{"compound": "MgO", "system": "Ga–B complex (Ga_Mg–B_Mg), q = 0, point group Cs", "method": "HSE06 at r²SCAN's lattice", "average distance between the defect B atom and 2 neighboring O atoms [Å]": 1.377}